According to r²SCAN, an extra Ag atom in amorphous Zr2Al2O7 (charge +1, mean over cells' lowest sites) (remark: this method missed its lab check; a learned potential made the glass) has a distance from Ag to its nearest atom of 2.25 Å.
At the r²SCAN level, Ag_Ge at the 30° Shockley partial in Ge (space group Fd-3m) (Burgers vector 1/6⟨112⟩, line along ⟨110⟩, glide plane (111), core structure: glide set, with its core atoms paired along the line, one defect per 16.1 Å of line) shows a distance from Ag to its nearest atom (at the core, charge -1) of 2.49 Å, a Löwdin charge of Ag (at the core, charge -1) of 0.73 e, a distance of its best site from the core's centre (charge -1) of 2.1 Å and an excess Voronoi volume of its best site in the clean core (charge -1) of 8.5 %.